Calculated properties

Formula & Case & Method & Remark & Cell volume per cation [Å³] \\
\hline
P42/nmc HfO₂ containing 6.25 cation% Al, 3.12 cation% Ti and compensating vacancies on 1.56% of O sites & zero external stress, random alloy modelled by one Hf₂₉Al₂TiO₆₃ SQS & r2SCAN+rVV10 & the tetragonal cell is distorted, and is tetragonal only on average & 32.83 \\